Calculated properties

a free-standing (001) slab of monoclinic (P21/c) HfO<sub>2</sub> with 4 cation layers (zero adsorbate coverage) was studied in HSE06 on r2SCAN+rVV10 geometries (remark: this method missed its lab check; the k-mesh can miss a band edge), where its E<sub>vac</sub> − E<sub>VBM</sub>(bulk) averaged over both surfaces equals 8.52 eV.

Within one-shot HSE06 on r2SCAN+rVV10 orbitals and geometries, a free-standing (112) film of 8 cation layers cut from tetragonal (P42/nmc) Hf0.5Zr0.5O2 (indexed on a 3.6 × 3.6 × 5.2 Å cell, Hf and Zr in alternate planes, with 1 × (3 O replaced by 2 N) on each face per 37 Å² cell) (remark: this method missed its lab check; it may have no barrier to the lower form; only metastable; the k-mesh can miss a band edge) is found to have an ionisation energy I from bulk E<sub>v</sub> at the face with higher E<sub>vac</sub> of 7.01 eV and a bulk-based ionization potential (IP) of the surface with lower E<sub>vac</sub> of 6.93 eV.